DFT results

Q: What does r²SCAN on r²SCAN+rVV10 geometries give for an isolated slab with 6 metal-atom layers built from bulk antipolar Pbca ZrO2 in the (100) orientation (hkl for a 10.1 × 5.3 × 5.1 Å cell, ε_biax = -1.5%, bare) (remark: not checked against measurements)?
A: The surface energy σ (mean of both faces, relative to the equally strained crystal) is 2.0 J/m², the energy above the unstrained bulk P21/c phase is 592.9 meV per cation, the bulk energy change from the unstrained monoclinic (P21/c) phase to the parent crystal at the slab's strain is 65.5 meV per cation and the absolute vacuum-level difference between the two surfaces is 0.00 eV.

Q: What does RPBE give for Th segregated at the Σ5 (210)[001] symmetric tilt grain boundary in fcc Ir (area per solute atom of 0.83 nm²) (remark: only its sign in r2SCAN was checked against measurements; the fracture surfaces are metastable)?
A: The Rice-Wang change in work of separation per solute atom, solute at its most stable site on either fracture surface (negative if embrittling) is -1.95 eV.

Task: estimate the transition-state theory with Eckart tunneling on ωB97M-V//ωB97X-D3(BJ) result for the gas-phase reaction MoCp2 + SiH3OH → MoH(OSiH3)Cp2 (second reactant: a molecular model of a lone silanol, in its smallest model; surface modeled: silica) (remark: not checked against measurements; needs a change of spin, so may be far slower).
Answer: log10 k (k in cm³ molecule⁻¹ s⁻¹, 100 °C, singlet path, high-pressure limit) -21.4, log10 k (k in cm³ molecule⁻¹ s⁻¹, 200 °C, singlet path, high-pressure limit) -20.2, log10 k (k in cm³ molecule⁻¹ s⁻¹, 300 °C, singlet path, high-pressure limit) -19.4 and log10 k (k in cm³ molecule⁻¹ s⁻¹, 400 °C, singlet path, high-pressure limit) -18.8

Task: estimate the a mean-field microkinetic model on rev-vdW-DF2 (worse than guessing on published processes) result for thermal ALD of Mo on Mo(110) using MoI4 and Si2H6 (doses: 10 Pa for 2 s then 100 Pa for 10 s, with 5 s purges) (remark: this model missed its lab check; by-products leave only because the model's crowding weakens their binding; self-limited growth, with solid Mo3Si favoured).
Answer: net GPC (Mo, 300 °C) 12 atoms/nm²